## perovskite-type BaZrO3 in which lanthanum replaces 1 of the barium atoms and nitrogen replaces 1 of the oxygen atoms in 8 formula units, lowest arrangement found, stress-free, space group C2, pseudocubic axes a ≤ b ≤ c
r²SCAN+rVV10 results
remark: this method missed its lab check; functionals disagree on whether it's polar
soft-mode frequency along the a axis: 30 cm⁻¹
soft-mode frequency along the b axis: 30 cm⁻¹
soft-mode frequency ωs in the c direction: 51 cm⁻¹
relative contribution of the soft mode to the lattice dielectric constant along a: 0.25
ratio of the soft-mode dielectric strength to the ionic permittivity along b: 0.25
relative contribution of the soft mode to the lattice dielectric constant along c: 0.17

## HfZrO4 (space group Pc, no. 7), hydrogen-tungsten pair (H_i–W_Hf), polar orthorhombic phase, Hf and Zr in alternate (001) planes, charge -2, spin 1/2, about C1 symmetry, nucleus: Zr with 7 O at 2.05 to 2.22 Å, 3.44 Å from the atom with the most spin
DD-PBE0 on HSE06 geometries results
remark: hardly checked against measurements for such a metal; the isotropic part is numerically unsure by about 3 MHz; the isotropic part lacks core polarization
a_iso(⁹¹Zr): -10.8 MHz

## zircon-type HfSiO4, titanium-lanthanum pair (Ti_Hf–La_Hf), charge +1, spin 1, about C1 symmetry, nucleus: O with 1 Si at 1.65 Å and 1 Hf at 2.08 Å, 7.05 Å from the atom with the most spin
r²SCAN on HSE06 geometries results
¹⁷O quadrupolar coupling constant CQ: -7.50 MHz
Voronoi spin population of the atom: 0.480 electrons

## second transition state in the aqueous cleavage of the Ti-N bond of Ti(OOH)(OH)2-NHTi(OH)3 (a cluster model of titanium nitride in peroxide) by HF with H3O⁺, 3 further explicit waters, etchant at 1 mol/L, its parts already together, a path on which the metal first binds the new group; at this point: Ti-N breaks
ωB97M-V/SMD//B3LYP-D4 results
Wiberg bond order (WBO) of the titanium–nitrogen bond to the leaving group: 0.07
intrinsic atomic orbital partial charge on the central titanium atom: 1.54 e
net atomic charge of the leaving N from IAO population analysis: -0.84 e

## missing indium atom near the interface of In0.5Ga0.5As coherently grown on InP(001), 8.1 Å into the In0.5Ga0.5As from interface 1, at a site bonded to 4 As
r²SCAN results
remark: one site in one model; a metastable level in HSE06; the defect moves or rebonds away from this site; the same calculation in HSE06 missed its lab check
+3/+2 trap level above the In0.5Ga0.5As valence band edge: 0.01 eV

## PdSi (space group Pnma, no. 62), Cl at a vacancy of Si near Si on Pd's site
r²SCAN + defect scattering theory results
remark: not checked against measurements; less reliable, as a host atom has left its site
direction-averaged residual resistivity per atomic percent in the dilute limit: 47.1 μΩ cm per at.%
specific residual resistivity along the a axis (dilute limit): 36.6 μΩ cm per at.%
dilute-limit defect resistivity per at.% for current along b: 49.8 μΩ cm per at.%
dilute-limit defect resistivity per at.% for current along c: 55.0 μΩ cm per at.%

## homogeneous gas reaction MoO2Br2 + SiHCl → MoO2(SiHBrCl)Br (bond insertion)
ωB97M-V//ωB97X-D3(BJ) results
Eckart tunnelling factor κ at 100 °C for the highest TS: 1
Eckart tunnelling factor κ at 200 °C for the highest TS: 1
Eckart tunnelling factor κ at 300 °C for the highest TS: 1
Eckart tunnelling factor κ at 400 °C for the highest TS: 1

## bare monoclinic HfO2(-111), F atom (bonded to 2 Hf of the surface; F-surface Hf 2.11 to 2.14 Å) of the adsorbed product of the step WF5* → WF4* + F* (earlier: WF6 dissociates at its bond to F), coverage 0.76 per nm²
r²SCAN ΔSCF on r²SCAN+rVV10 geometries results
remark: its lab check passed, but had no case like this; the product may have lower forms
F 1s BE (vs. E_vac of the adsorbate-free surface, one-point calibration to experiment): 690.45 eV